Compound, Space group, System, Method, Computed smallest direct gap [eV]
In4Al3Sb4As3, R3m, in the Ga4Al3Sb4As3 lattice, hybrid DFT (HSE06), 0.314